Calculated properties

formula	symmetry	system	theory	remark	result	experiment
tetragonal Ga2LiNaS4	I-4	-	HSE06	doubtful: two programs disagree under PBEsol	mean distance to the nearest neighbour 2.363 Å; lattice constant c 9.879 Å; mean distance from Ga to its 4 nearest neighbours 2.287 Å	-
orthorhombic C2Hf2Zr	Immm	-	PET-MAD-S 1.6 (machine-learned potential)	-	volume 15.2 Å³ per atom	-
tetragonal BaGe2IrPt	I-4m2	-	optPBE-vdW	-	volume 22.4 Å³ per atom	-
MoAs2	C2/m	+2.25% shear strain between [001] and [010]	HSE06	-	calculated band gap 0.00 eV	unstrained MoAs2 (C2/m): band gap 0 eV (a metal, no gap)
tetragonal AlGaK2O4	I-4	-	LDA	-	formation energy -2.54 eV per atom	-
orthorhombic CCo2ScSi	Fmm2	-	PBEsol	-	density of states within about 0.4 eV of the Fermi level 0.537 states/eV per atom; highest zone-centre vibration of the computed cell 557.3 cm⁻¹	-
monoclinic Cd4Hg2S3Se2Te	Cm	ε_biax = -1.2% in the (001) plane	r2SCAN	-	lattice constant a 22.07 Å; lattice constant b 4.262 Å; lattice constant c 7.111 Å; density 6.120 g/cm³; mean distance to the nearest neighbour 2.576 Å; shortest distance from Te to its first shell of neighbours 2.765 Å	-
orthorhombic Ag2PSbSr2	Amm2	-	MS-B86bl	-	density of states within about 0.4 eV of the Fermi level 0.088 states/eV per atom	-